First-principles data

ωB97M-V without VV10//ωB97X-D3(BJ) run on gaseous SnH(SiH3), name: hydrido(silyl)tin finished: dipole moment = 0.93 D
ωB97M-V without VV10//ωB97X-D3(BJ) run on gaseous IrI2, name: iridium diiodide finished: dipole moment = 0.00 D